With r2SCAN, we obtain for a Ta dopant on a Cm site in CmO$_{2}$ [Fm$\bar{3}$m, No. 225] (1/8 substitution) a net spin moment of the cell of 43 μB and a largest spin moment on one atom of 6.139 μB.